## low-density amorphous InGaZnO4 (5.24 g/cm³), Zn atom (neighbours O at 1.80, 1.89 and 2.10 Å; nearest metal Ga at 2.63 Å; 2.49 Å from the defect) at an O vacancy (charge +2; the missing O was bonded to 2 Ga and 2 Zn; nearest metals Zn at 1.8 Å, Zn at 2.5 Å, Ga at 2.5 Å, Ga at 2.6 Å and Zn at 3.5 Å)
r2SCAN ΔSCF results
remark: not checked against measurements; a learned potential made the glass; includes a lasting rearrangement of the glass; without the cell's charged background, about 0.2 eV higher per unit of positive charge
zinc 2p core-level binding energy minus its mean value in the film without defects: 0.92 eV